DFT results

When the reactant complex of the gas-phase ligand exchange MoH3Cl + SiH4 → MoH4 + SiH3Cl (triplet) is calculated with ωB97X-D3(BJ), the Si-Cl distance (bond that the reaction forms) is 4.87 Å and the Si-Cl Mayer bond order (bond that the reaction forms) is 0.03. We ran B3LYP-D4/C-PCM on the transition state in the aqueous cleavage of the Si-Cl bond of Si(SiH3)3-Cl (a cluster model of silicon after a halogen's etch) by acid hydrolysis with H3O⁺ (no further explicit waters, etchant at 1 mol/L, direct path with no adduct; at this point: Si-O forms, Si-Cl breaks and H transfer) and found that its Si-Cl distance (bond to the leaving group) is 2.992 Å, its magnitude of the imaginary frequency is 416 cm-1, its Si-O distance (forming bond) is 2.710 Å and its angle between the forming bond and the bond to the leaving group is 57 degrees. We ran ωB97X-D3(BJ) on the pre-reactive complex for the oxidative addition reaction Pt(CH3)2(CO) + SiH2Cl2 → Pt(SiH2Cl)(CH3)2Cl(CO) in the gas phase (S = 0) and found that its Si-Cl distance (bond that the reaction breaks) is 2.05 Å, its Si-Cl Mayer bond order (bond that the reaction breaks) is 1.17, its Pt-Si distance (bond that the reaction forms) is 2.31 Å, its Pt-Si Mayer bond order (bond that the reaction forms) is 0.76, its Pt-Cl distance (bond that the reaction forms) is 3.33 Å and its Pt-Cl Mayer bond order (bond that the reaction forms) is 0.04. When the transition state of the gas-phase addition Mo((CH3)3CN)2Cl2 + SiH2Cl2 → Mo(SiH2ClNC(CH3)3)((CH3)3CN)Cl3 (reaction path with 2S+1 = 1) is calculated with ωB97X-D3(BJ), the Si-Cl distance (breaking bond) is 2.29 Å, the Si-Cl Mayer bond order (breaking bond) is 0.78, the Mo-Cl distance (forming bond) is 3.42 Å, the Mo-Cl Mayer bond order (forming bond) is 0.20, the Si-N distance (forming bond) is 1.84 Å and the Si-N Mayer bond order (forming bond) is 0.76. When the transition state for gas-phase ligand exchange between SiHCl(CH2CH3)2 and Zn(C2H5)2 to give SiH(CH2CH3)3 and Zn(C2H5)Cl (reaction path with 2S+1 = 1) is calculated with ωB97X-D3(BJ), the Si-Cl distance (breaking bond) is 2.30 Å, the Si-Cl Mayer bond order (breaking bond) is 0.71, the Zn-C distance (breaking bond) is 2.04 Å, the Zn-C Mayer bond order (breaking bond) is 0.70, the Si-C distance (forming bond) is 2.47 Å and the Si-C Mayer bond order (forming bond) is 0.37. We ran ωB97X-D3(BJ) on the gas-phase reaction of Rh(C2H4)2(acac) with SiH2Cl2 to give Rh(SiH2Cl)(C2H4)2(acac)Cl (acac: acetylacetonate) and found that its Si-Cl distance (broken bond, in the product) is 2.70 Å, its Si-Cl Mayer bond order (broken bond, in the product) is 0.22, its Rh-Si distance (new bond in the product) is 2.29 Å, its Rh-Si Mayer bond order (new bond in the product) is 0.86, its Rh-Cl distance (new bond in the product) is 2.32 Å and its Rh-Cl Mayer bond order (new bond in the product) is 0.86. When the Si-Cl pair (Si on Ru's site and Cl off-centre on a vacant Ru site) in Ru in P63/mmc (96-site supercell) is calculated with r²SCAN, the Si-Cl distance (in the most stable configuration found) is 3.16 Å. When the transition state for gas-phase ligand exchange between TaHCl4 and SiH4 to give TaH2Cl3 and SiH3Cl (reaction path with 2S+1 = 1) is calculated with ωB97X-D3(BJ), the Si-Cl distance (forming bond) is 2.31 Å and the Si-Cl Mayer bond order (forming bond) is 0.65.